Compound	System	Theory	Remark	Result
Sn at the (11-24)[1-100] symmetric tilt grain boundary in hcp Ru	1.55 solute atoms per nm²	r2SCAN	this method missed its lab check	segregation energy at the most favorable segregation site, referenced to the lowest-energy bulk Ru site (negative means segregation is favorable) -1.13 eV
Co diffusion along the coincidence interface of Ru(0001) with β-Si3N4(0001)	matched at 25:3 surface cells, rotated by 30°, Si3N4 strained by 2.6% and 2.6%	r2SCAN	this method missed its lab check; an idealized interface	solute segregation energy from the preferred site in bulk ruthenium (negative for binding) -0.69 eV
P diffusion along the coincidence interface of Ru(0001) with Si-terminated 3C-SiC(111)	matched at 4:3 surface cells, rotated by 30°, SiC strained by 1.4% and 1.4%	r2SCAN	this method missed its lab check; an idealized interface	solute segregation energy from the preferred site in bulk ruthenium (negative for binding) -1.02 eV
H diffusion along the coincidence interface of Ru(0001) with O-terminated α-quartz SiO2(0001)	matched at 13:4 surface cells, rotated by 13.9°, SiO2 strained by -0.9% and -0.9%	r2SCAN	this method missed its lab check; an idealized interface; metastable, as the host can rebuild around the defect; some host atoms leave their sites in the lowest form; includes a shift of the silica, which depends on the coverage	solute segregation energy from the preferred site in bulk ruthenium (negative for binding) -1.33 eV
Ti diffusion along the coincidence interface of Ru(0001) with two sheets of graphene	matched at 13:16 surface cells, rotated by 13.9°, graphene strained by -1% and -1%	RPBE+D4	the same calculation in r2SCAN missed its lab check; an idealized interface; its electronic state is unsure; its dispersion energy is unsure	solute segregation energy from the preferred site in bulk ruthenium (negative for binding) -0.64 eV